Simulation summary

We ran DFT-r2SCAN on nickel at the ruthenium position in Mn₄Nb₅Ru (space group P4/mmm) (1 of 4 replaced) and found that its density of states N(E) averaged over approximately E_F ± 0.4 eV is 0.508 states/eV per atom, its spin polarization near E_F is -2.17 %, its net magnetic moment of the simulation cell (spin only) is 0.931 Bohr magnetons and its maximum spin magnetic moment on a single atom is 0.429 Bohr magnetons.

When a neutral vacant nickel site (13-fold site) in As₂Ni₅ (space group C2/c) (28-atom simulation cell) is calculated with DFT-HSE06, the density of states N(E) averaged over approximately E_F ± 0.4 eV is 0.389 states/eV per atom.

We ran DFT-r2SCAN on CoRhW (space group Imm2) and found that its density of states N(E) averaged over approximately E_F ± 0.4 eV is 0.779 states/eV per atom, its spin polarization near E_F is -39.02 % and its maximum spin magnetic moment on a single atom is 1.611 Bohr magnetons.

When CoMoTa₆W₄ (space group Imm2) is calculated with DFT-r2SCAN, the density of states N(E) averaged over approximately E_F ± 0.4 eV is 0.606 states/eV per atom, the Voigt–Reuss–Hill shear modulus is 101.4 GPa, the VRH Young's modulus is 267.8 GPa, the energy relative to the composition-weighted average of Ta₆Mo₅Co and Ta₆W₅Co in their Immm forms is 3.819 meV/atom, the isotropic Poisson ratio (VRH) is 0.321 and the aggregate compressional wave velocity V_P is 4.798 km/s.

We ran DFT-r2SCAN on ordered Hf₀.₂₅Ti₁.₇₅CN (space group R3m) and found that its density of states N(E) averaged over approximately E_F ± 0.4 eV is 0.283 states/eV per atom.

We ran DFT-r2SCAN on tin at the aluminum position in Al₂NiSr (space group Cmcm) (1 of 16 replaced) and found that its density of states N(E) averaged over approximately E_F ± 0.4 eV is 0.477 states/eV per atom.

We ran r2SCAN+SOC on ordered Hf₁.₅Ti₀.₅CN (space group C2/m) and found that its density of states N(E) averaged over approximately E_F ± 0.4 eV is 0.252 states/eV per atom.

When copper at the nickel position (next to 8 Fe and 4 Ni) in Fe₃Ni₃Pt (space group I4mm) (1 of 15 replaced) is calculated with DFT-PBEsol, the density of states N(E) averaged over approximately E_F ± 0.4 eV is 1.144 states/eV per atom, the spin polarization near E_F is -37.74 %, the net magnetic moment of the simulation cell (spin only) is 48.53 Bohr magnetons and the maximum spin magnetic moment on a single atom is 2.687 Bohr magnetons.